- CH3CH on the θ-CuAl2(101) surface terminated by Al and Cu: optB88-vdW//rev-vdW-DF2 (remark: the same calculation in rev-vdW-DF2 missed its lab check) formation energy (against CH4(g) and H2(g)) 1.72 eV
- an extra K atom in amorphous Ta39Al14N47, relaxed from the largest voids, mean over sites: r2SCAN (remark: this method missed its lab check; a learned potential made the glass; single hops understate the barrier to diffusion) barrier of the easiest single hop 2.97 eV, solution energy at the easiest hop's saddle (against bulk K) 4.89 eV
- pre-reaction complex for the gas-phase abstraction reaction Si(OCH3)4 + Br → Si(OCH2)(OCH3)3 + HBr, doublet spin state: r²SCAN-D4//ωB97X-D3(BJ) (remark: not checked against measurements) enthalpy at 298 K relative to the separated reactants -23.2 kJ/mol
- Al/Ru-terminated RuAl(110) with adsorbed Al(CH3)3Cl: rev-vdW-DF2 (remark: this method missed its lab check; some starts fell apart, so it may be short-lived) formation energy (against Al(s), CH4(g), HCl(g) and H2(g)) -0.34 eV
- cubic aluminium antimonide (F-43m, #216), primary Al recoil, single 14.3 eV recoil event, 4 Sb nearest neighbours, 144-atom supercell at 0 K, initial velocity ~3° from [100] and 53° from the vector to one of those neighbours, aimed to miss the Sb atom 4.7 Å ahead by 2.0 Å: r²SCAN molecular dynamics kinetic energy of the struck atom (at 406.83 fs) 0.04 eV, kinetic energy of the struck atom (at 608.71 fs) 1.11 eV, kinetic energy of the struck atom (at 912.68 fs) 0.10 eV
- As vacancy near the HfO2/In-terminated InAs(001) interface, site 8.1 Å inside InAs from interface 1, where the upper (001) face of InAs, terminated by cations, meets HfO2, with 4 In nearest neighbours: TASK (remark: one site in one model; the same calculation in HSE06 missed its lab check) transition level above valence band of InAs (+1/-1) 0.49 eV
- Cl at a Σ = 11 (113)[1-10] symmetric tilt GB in body-centred cubic W, A = 1.00 nm² per solute: r2SCAN (remark: not checked against measurements) free-surface segregation energy from a substitutional site in bulk W (negative if bound) (solute at its most stable site on either fracture surface) -7.96 eV
- amorphous multicomponent oxide with In, Ga and Zn cations in a mole ratio of 2:1:2, Zn atom (bonded to 4 O; 3.63 Å from the defect) at an O vacancy (charge +2; the missing O was bonded to 3 In and 1 Zn; nearest metals Zn at 2.0 Å, In at 2.2 Å, In at 2.6 Å, Zn at 2.8 Å and In at 3.2 Å): r2SCAN (remark: not checked against measurements; a learned potential made the glass; without the cell's charged background, about 0.2 eV higher per unit of positive charge; with the core hole its sign may differ) initial-state Zn 1s binding-energy shift (relative to its element's mean in the defect-free film) -0.15 eV, initial-state Zn 1s binding-energy shift (relative to the same atom without the defect) -0.12 eV